First-principles data

With r²SCAN on r²SCAN+rVV10 geometries, we obtain for intact adsorbed O3 on amorphous SiO2 after drying, with 1.4 free OH/nm² and exposed, strained Si centers (at a coverage of 0.69/nm²) (remark: one small patch, and a learned potential made the glass; the surface is metastable, as it has a lower form) an adsorption-induced vacuum level shift ΔE_vac (relative to the surface without adsorbate) of -0.17 eV.
Calculations on intact adsorbed AlMe2(OiPr) on bare monoclinic HfO2(001) (coverage 0.95 per nm²) with r²SCAN on r²SCAN+rVV10 geometries (remark: the surface is metastable, as it has a lower form; at best metastable, as a reacted form is lower; a bond of the surface opens) yield an adsorption-induced vacuum level shift ΔE_vac (relative to the surface without adsorbate) of -0.34 eV.